Compound  Symmetry  Functional  Energy of formation [eV per atom]
tetragonal Al2 Nb1 Pt9  P4/mmm, No. 123  r2SCAN  -0.7
triclinic C22H20N2O3  P1, No. 1  r2SCAN+rVV10  0.0
monoclinic F8 K1 Zr2  C2/m, No. 12  r2SCAN  -3.8
cubic Mg1 O6 Pu1 Ra2  Fm-3m, No. 225  r2SCAN  -3.0
trigonal Ag1 Cu1 Pt1  P3m1, No. 156  r2SCAN  -0.1
monoclinic N5 O2 Zr5  C2/m, No. 12  r2SCAN  -2.3
trigonal Cs1 I6 Na1 Sn1  P312, No. 149  r2SCAN+rVV10  -0.9
tetragonal Cu1 Ga2 Ni1 Pd4  P4/mmm, No. 123  r2SCAN  -0.4
tetragonal Al3 Ba1 Pt1  I4mm, No. 107  r2SCAN  -0.7
monoclinic Ac1 H1 O5 Pu1  C2/c, No. 15  r2SCAN  -2.7
tetragonal Al2 Hf1 Ti2  P4/mbm, No. 127  r2SCAN  -0.4
orthorhombic Al1 Ga1 Ni1 Rh1  Pmmm, No. 47  r2SCAN  -0.7
orthorhombic Au2 Gd1 In3 Pt1 Y2  Amm2, No. 38  r2SCAN  -0.9
cubic Ir1 P1 Se1  P213, No. 198  r2SCAN  -0.7
monoclinic Cs1 Cu2 Sc3 Te6  C2/m, No. 12  r2SCAN+rVV10  -1.1
HfZrInC  R3m  r2SCAN  -0.8
hexagonal B3 Mn7 Y2  P6/mmm, No. 191  r2SCAN  -0.2
La3Ag8Zn3  C2/m  r2SCAN  -0.3
tetragonal Ga1 Ir4 Nb3  P4/mmm, No. 123  r2SCAN  -0.6
orthorhombic Al1 B2 Ni5  Immm, No. 71  r2SCAN  -0.3
Mg2Zn2In3  Cmmm  r2SCAN  -0.1
triclinic ordered Na0.5Li0.5InCl2  P1, No. 1  r2SCAN+rVV10  -1.5
hexagonal Ac2 I1 Rh2  P-6m2, No. 187  r2SCAN+rVV10  -1.0
tetragonal B2 Cr2 Nb1  I4/mmm, No. 139  r2SCAN  -0.4
Mg5Ag4Al4  I4/m  r2SCAN  -0.1
trigonal Bi2 Pb5 S6 Se2  P-3m1, No. 164  r2SCAN+rVV10  -0.6
trigonal Mo2 S4 Se2 V1  P3m1, No. 156  r2SCAN+rVV10  -0.9
triclinic Ba1 Co1 Nb2 O8  P-1, No. 2  r2SCAN+U  -2.5
orthorhombic Cu1 Ir1 Ta1  Imm2, No. 44  r2SCAN  -0.4
tetragonal Se5 Tl4 U1  I4/m, No. 87  r2SCAN+rVV10  -0.7
TlBi2MnO6  P1  r2SCAN+U  -1.4
hexagonal La1 Ni3 Si2  P63/mmc, No. 194  r2SCAN  -0.7